Computed values

cubic TaN(100)/hexagonal LiO(10-12) stack
functional: r2SCAN+rVV10 with HSE06 band edges
remark: this method failed a lab check: a barrier's change between two metals on one substrate
n-type barrier height: 2.69 eV
p-type barrier height: 1.67 eV

tetragonal LiOH(001) with a monoclinic TaAs2(20-1) overlayer
functional: r2SCAN+rVV10
remark: this method failed a lab check: work of separation
ideal work of separation: 0.388 J/m2

a-HfSiO4 with a Pt3Be overlayer
functional: r²SCAN
remark: a learned potential made the glass; this method failed a lab check: effective work function on HfO₂
gate electrode EWF: 5.23 eV

tetragonal BaTiO3(110) with an orthorhombic BaB2Se6(001) overlayer
functional: r2SCAN+rVV10
ideal work of separation: 0.678 J/m2
minimum interfacial distance: 2.55 Å
interface dipole: 0.896 eV